cubic Fe4CeAs12 [Im-3, #204], neutral N at an interstitial site (N_{i}), 34-atom cell, from the pure elements / MACE-MPA-0 (machine-learned potential) / formation energy 1.94 eV